First-principles data

According to harmonic transition-state theory on RPBE//rev-vdW-DF2, the reaction Ir(MeCp)(cod)* + O* → Ir(cyclo[CCH2CH2CHCHCH2CH2CH])(MeCp)* + OH* on Ir(211) precovered with 7.7 O per nm² (1.82 nm² cell, cod: 1,5-cyclooctadiene) (remark: an adsorbed state may be short-lived; may be too fast, as any rise to the separated fragments isn't counted) has a log10 of the forward rate constant in s⁻¹ (200 °C, per site at unit coverages) of -1.7, a log10 of the forward rate constant in s⁻¹ (300 °C, per site at unit coverages) of 0.9 and a log10 of the forward rate constant in s⁻¹ (400 °C, per site at unit coverages) of 2.7.

According to harmonic transition-state theory on rev-vdW-DF2, the reaction N2H4* → 2 NH2* on Rh(111) precovered with 1.9 (MeCp) per nm² (slab cell with a surface area of 1.57 nm²) (remark: this method missed its lab check on clean surfaces' barriers) has a log10 of the forward rate constant in s⁻¹ (200 °C) of 9.1, a log10 of the forward rate constant in s⁻¹ (300 °C) of 9.6, a log10 of the forward rate constant in s⁻¹ (400 °C) of 10.0 and a log10 of the backward rate constant in s⁻¹ (300 °C, per site at unit coverages) of -2.0.

At the harmonic transition-state theory on rev-vdW-DF2 level, the reaction Mo(C6H6)2* → Mo(cyclo[CCHCHCHCHCH])(C6H6)* + H* on Mo(321) precovered with 10.8 H per nm² (1.67 nm² cell) (remark: this method missed its lab check on clean surfaces' barriers; an adsorbate's ring lies on the surface, and has nearly left its metal; may be too fast, as any rise to the separated fragments isn't counted) shows a log10 of the forward rate constant in s⁻¹ (200 °C) of 8.1, a log10 of the forward rate constant in s⁻¹ (300 °C) of 8.9 and a log10 of the forward rate constant in s⁻¹ (400 °C) of 9.4.

At the harmonic transition-state theory on rev-vdW-DF2 level, the decomposition of adsorbed Ru(acac)3 to adsorbed Ru(acac)2 and adsorbed acetylacetonate on the ruthenium (0001) surface precovered with 12.6 silicon atoms per square nanometer (1.59 nm² cell, acac: acetylacetonate) (remark: this method missed its lab check on clean surfaces' barriers; the surface itself rearranges; an adsorbed state may be short-lived; the layer has a lower arrangement that the search missed; the search may have missed a lower arrangement of the layer; the path may rise further; only an estimate, as no saddle converged; may be too fast, as any rise to the separated fragments isn't counted) shows a log10 of the forward rate constant in s⁻¹ (200 °C) of 6.1, a log10 of the forward rate constant in s⁻¹ (300 °C) of 7.1 and a log10 of the forward rate constant in s⁻¹ (400 °C) of 7.8.